First-principles data

formula, functional, remark, ΔE_elec of reaction [eV], "reaction free energy ΔG(T = 200 °C, pi = 1 bar for each gas) [eV]", "reaction free energy ΔG(T = 300 °C, pi = 1 bar for each gas) [eV]", "reaction free energy ΔG(T = 400 °C, pi = 1 bar for each gas) [eV]"
the reaction CoCp2(g) + CH3CH(CH3)OH(g) → Co(s) + 2 CpH(g) + CH3C(CH3)O(g), rev-vdW-DF2, "this method missed its lab check, putting depositions too far uphill", 0.36, -0.57, -0.74, -0.91